Q: What does LAK on r²SCAN geometries give for an O atom (bonded to 1 Ga and 2 Zn; 2.95 Å from the defect) at an O vacancy (charge 0; the missing O was bonded to 1 Ga and 2 Zn; nearest metals Ga at 1.5 Å, Zn at 1.6 Å, Zn at 1.7 Å, Zn at 3.5 Å and Zn at 3.6 Å) in gallium zinc oxide (amorphous, 1 Ga per 1 Zn) (remark: such values missed their lab check; a learned potential made the glass)?
A: The quadrupole coupling C_Q of ¹⁷O is 5.01 MHz.

Q: What does DFT (r2SCAN) give for an O atom (bonded to 1 In, 2 Ga and 1 Zn; 3.82 Å from the defect) at interstitial H (charge -1; as a hydroxyl; nearest metals Ga at 2.3 Å, Ga at 2.3 Å, Zn at 2.8 Å, Zn at 3.0 Å and In at 3.0 Å) in amorphous InGaZnO_x (In/Ga/Zn molar ratio 1/2/1) (remark: such values missed their lab check; a learned potential made the glass; metals trap two of the electrons, and in HSE06 such forms are almost never as stable as charge +1; includes a lasting rearrangement of the glass)?
A: The quadrupole coupling C_Q of ¹⁷O is -3.67 MHz and the field-gradient asymmetry η is 0.84.